| Formula | Space group | Case | Theory | Result |
|---|---|---|---|---|
| FePdNi | Imm2 | (010) surface, 7.0 Å film | DFT-LDA | WF 4.93 eV |
| CoNi3Si8 | Cmmm | - | DFT (PBEsol) | cell length a 7.576 Å; b 10.70 Å; c-axis length 3.787 Å |
| Ni₂AuIn₂ | P3m1 | - | DFT (PBEsol) | lowest q = 0 optical phonon frequency ν_opt (minus sign if imaginary) 87.41 cm-1 |
| Co₃NiSi₈ | Pm3̄m | neutral Co vacancy defect, 24-atom cell, μi = μi(pure element) | MACE-MPA-0 (machine-learned potential) | formation energy 3.00 eV |